* Rh lattice self-diffusion: r²SCAN+rVV10 (remark: the same calculation in r2SCAN missed its lab check) migration barrier of the Rh vacancy 1.96 eV, migration barrier of the Rh self-interstitial 0.25 eV
* Rh self-diffusion along the coincidence interface of Rh(111) with β-Si3N4(0001), matched at 25:3 surface cells, rotated by 30°, Si3N4 strained by 2% and 2%: RPBE (remark: the same calculation in r2SCAN missed its lab check; an idealized interface) rhodium vacancy migration barrier in the [-101] direction 1.19 eV, rhodium vacancy migration barrier in the [1-21] direction 1.19 eV, rhodium self-interstitial migration barrier, [-101] direction 2.01 eV, rhodium self-interstitial migration barrier, [1-21] direction 2.01 eV
* Rh self-diffusion along the coincidence interface of Rh(111) with N-terminated wurtzite AlN(000-1), near-coincidence 4:3 cell, rotated through 30°, AlN layer under -0.1% and -0.1% in-plane strain: r²SCAN (remark: this method missed its lab check; an idealized interface; may depend on the cell's width) rhodium vacancy migration barrier in the [-101] direction 1.59 eV, rhodium vacancy migration barrier in the [1-21] direction 1.59 eV, rhodium self-interstitial migration barrier, [-101] direction 0.10 eV, rhodium self-interstitial migration barrier, [1-21] direction 0.10 eV
* Rh self-diffusion along the coherent interface of Rh(111) with Ru(0001), 1:1 surface cells in registry, relative rotation 0°, ruthenium strained by -0.6% and -0.6%: GGA-PBEsol (remark: the same calculation in r2SCAN missed its lab check; an idealized interface) rhodium vacancy migration barrier in the [-101] direction 1.98 eV, rhodium vacancy migration barrier in the [1-21] direction 1.98 eV, rhodium self-interstitial migration barrier, [-101] direction 0.11 eV, rhodium self-interstitial migration barrier, [1-21] direction 0.11 eV